DFT results

trigonal AlGaNP (P3m1) / DFT (PBEsol) (remark: doubtful) / elastic constant C44 49.20 GPa / Poisson's ratio (Hill average) 0.286 / Vickers hardness (empirical estimate) 8.254 GPa / longitudinal speed of sound in a polycrystal 6.922 km/s / transverse speed of sound in a polycrystal 3.787 km/s / elastic Debye temperature 505.0 K
tetragonal Be₂CaGe₂ (P4/nmm), point defect Hf_Ca, site fraction 1/8 / DFT (r2SCAN) (remark: doubtful: it includes the strain energy of another functional's geometry) / substitution energy 1.71 eV
InSb3Se3Te3, sheet / DFT (PBEsol) / lattice constant a 4.118 Å / lattice constant b 7.099 Å / mean distance to the nearest neighbour 2.835 Å / height between the outermost atoms 7.240 Å / mean distance from Te to its 3 nearest neighbours 3.033 Å
VWSe₄, two-dimensional (2D) nanosheet / DFT (r2SCAN) (remark: doubtful) / density of states within about 0.4 eV of the Fermi level 0.259 states/eV per atom / spin polarisation near the Fermi level -42.33 %
Ti3TaSi8 (Cm), Zr substituting for Ti (site 1 of 2), 1 in 6 / DFT (PBEsol) / substitution energy -0.14 eV
Mg2ZrTiS6 (R3), neutral Mg-on-Zr antisite, 40-atom cell, from the pure elements / DFT (PBEsol) (remark: doubtful: it includes the strain energy of another functional's geometry) / formation energy 3.86 eV
tetragonal Pb₃NiP₄ (I4̄2m) / MACE-MPA-0 (machine-learned potential) / bulk modulus 51 GPa
Ga3AlO6 (Cm), Sn substituting for Ga (site 3 of 3), 1 in 9 / DFT (PBEsol) / lattice constant a 12.27 Å / lattice constant b 3.032 Å / lattice constant c 5.867 Å / mean distance from the doped site to its 4 nearest neighbours 2.019 Å / change in volume per atom 3.529 %
tetragonal SnZrSr₂O₆ (I4/m), point defect N_O (6-fold site), dopant: N, 8.33% / DFT (r2SCAN) / net spin moment of the cell 1.001 μB / largest spin moment on one atom 0.553 μB
ScRu (R-3m), neutral Sc-on-Ru antisite, under +2% of biaxial strain in the (111) plane, 32-atom cell / DFT (r2SCAN) / density of states within about 0.4 eV of the Fermi level 0.623 states/eV per atom
orthorhombic PtGe₂ (Pnnm), point defect Pt_Ge×, 24 atoms/cell / LAK / density of states within about 0.4 eV of the Fermi level 0.381 states/eV per atom
L12 Fe3Pt (Pm-3m), (111) surface, 8.6 Å film / DFT (PBE) (remark: doubtful) / density of states within about 0.2 eV of the Fermi level 1.214 states/eV per atom
triclinic ordered Mg₀.₇₅Zn₀.₂₅Ge₀.₅Si₀.₅N₂ (P1) / DFT (PBE) / volume 11.4 Å³/atom
trigonal ZrHf₂S₃Se₃ (P3m1), point defect As_S (site 3 of 3), site fraction 1/12 / PBE+D3(BJ) / substitution energy 2.70 eV
monoclinic CrPSe₄ (C2/m), two-dimensional (2D) nanosheet, 1 layer thick / DFT-LDA (remark: doubtful: it includes the strain energy of another functional's geometry) / formation energy -0.16 eV/atom
Sr3CaAs2H2 (Fmmm) / MACE-MPA-0 (machine-learned potential) / shear modulus (Hill average) 24.94 GPa / Young's modulus (Hill average) 61.62 GPa / highest zone-centre vibration of the computed cell 985.9 cm⁻¹ / energy of mixing from Sr2AsH and Ca2AsH in the P4/mmm structure 16.65 meV/atom